Formula, Space group, Case, Theory, Result
C3 Si2 Ta1, "P3m1, #156", uniaxially strained by +3% along [0001], PBEsol, lattice constant a 3.141 Å; lattice constant c 8.287 Å; density 6.405 g/cm³; mean distance to the nearest neighbour 1.940 Å; shortest distance from Si to its first shell of neighbours 1.908 Å; longest distance from Si to its first shell of neighbours 1.981 Å
Hf2 S3 Se3 Ti1, -, "nanosheet, both in-plane lattice constants changed by +1%", PBE, electron affinity 5.3 eV
C1 Ge1 Pb2, "P63mc, #186", uniaxially strained by +2.4% along [1-100], PBE, "density of states within about 0.2 eV of the Fermi level 0.395 states/eV per atom; energy relative to the unstrained cell 1.899 meV/atom; uniaxial stress, positive in tension 1.040 GPa"
Bi2 La1, "Cmce, #64", -2% isotropic strain within the (010) plane, PBEsol, volume 31 Å³/atom